formula; symmetry; case; theory; calculated smallest direct gap [eV]
RbK2Tl3I6; C2/m; -; DD-r²SCANH; 4.803
ZrSiC2; P3m1; -; DFT (PBEsol); 0.306
LiSnNO; Pmmn; -; DD-RSH-CAM; 2.750
ZrTi2SnS8; P2; on the lattice of ZrTi2SnSe8; HSE06+D3(BJ); 1.143